Computed values

formula; space group; case; functional; remark; result
orthorhombic ZnIn2O4 (zinc indium oxide); Imma; -; DFT (PBEsol); -; "lowest ω_opt(Γ) (< 0 if imaginary) 90.76 1/cm; average κ_L at room temperature 11.34 W m⁻¹ K⁻¹; lattice thermal conductivity (κ_xx + κ_yy + κ_zz)/3 at room temperature with one isotope per element 11.39 W m⁻¹ K⁻¹"
trigonal CsNaCdS2 (cesium sodium cadmium sulfide); P3m1; -; PET-MAD-S 1.6 (machine-learned potential); -; "lowest ω_opt(Γ) (< 0 if imaginary) 55.85 1/cm; average κ_L at room temperature 1.609 W m⁻¹ K⁻¹; κ_L perpendicular to c at room temperature 1.618 W m⁻¹ K⁻¹; phonon thermal conductivity along the c-axis at room temperature 1.591 W m⁻¹ K⁻¹; lattice thermal conductivity (κ_xx + κ_yy + κ_zz)/3 at room temperature with one isotope per element 1.613 W m⁻¹ K⁻¹"
monoclinic In2O3 (indium oxide); C2/m; -1.5% uniaxial strain along [100]; DFT (PBEsol); -; lowest ω_opt(Γ) (< 0 if imaginary) 61.00 1/cm
monoclinic ordered In1.5Al0.5S3; Cm; +1.2% shear strain between [100] and [010]; r²SCAN+D3(BJ); doubtful: the cells may differ in a second way, such as a distortion that only some of them made, so their differences needn't come from the stated change; lowest ω_opt(Γ) (< 0 if imaginary) 20.81 1/cm